First-principles data

- Ta4MnSi (space group P4/mcc): DFT-r2SCAN unit-cell parameter a 6.210 angstrom, length of lattice vector c 5.010 angstrom, ρ 13.87 g/cm³, average nearest-neighbor distance 2.563 angstrom, shortest interatomic distance 2.505 angstrom